DFT results

crystal; case; functional; remark; result
antipolar Pbca polymorph of ZrO2 co-substituted with lanthanum (3.12% of metal sites) and yttrium (3.12% of metal sites) and compensated by oxygen vacancies (1.56% of oxygen sites); stress-free, one quasi-random Zr30LaYO63 cell; LDA; not checked against measurements; "smallest pseudocubic lattice constant 5.003 Å; intermediate pseudocubic lattice parameter 5.063 Å; longest edge of the pseudocubic cell 5.227 Å"
amorphous WO3, OH coverage 4.1 nm⁻² (native WOx model); reaction O-H* + Ru(C6H6)(chd) → O-Ru(C6H6)(chd·H)* (Ru(C6H6)(chd) = (benzene)(1,3-cyclohexadiene)ruthenium), 1.46 nm² cell; HSE06-D3(BJ)//r2SCAN+rVV10; "not checked against measurements; one patch of a glass that a learned potential made"; reaction energy from the separated reactants to the adsorbed products -1.30 eV